Simulation summary

With PBE0@PBE, we obtain for a sheet of AgNO$_2$ [Imm2] (2 layers) a valence band maximum below the vacuum level of 7.9 eV. With LDA, we obtain for ZrPtS$_2$Se$_2$ [P3m1] a N(E) within ~0.4 eV of E$_F$ of 0.125 states/eV per atom.